DFT results

According to optPBE-vdW, a Zn dopant on a Ni site in nickel lead sulfide (Ni₃Pb₂S₂) [R3̄m] (substituted fraction x = 1/12) (remark: doubtful) has a substitution energy of 0.56 eV.
According to PET-OMAD-S (machine-learned potential), C substituting for N (site 1 of 4) in InAl2N2As [Cm] (1 in 12) has a substitution energy of 2.35 eV.
According to HSE03, the (11-20) surface of CoAl [P3m1] (4.0 Å film) (remark: doubtful: it includes the strain energy of another functional's geometry) has a surface energy of 1.54 J/m².
At the GGA-PBEsol level, the (110) surface of YCrO4 [I41/amd] (10.0 Å film) shows a surface energy of 0.75 J/m².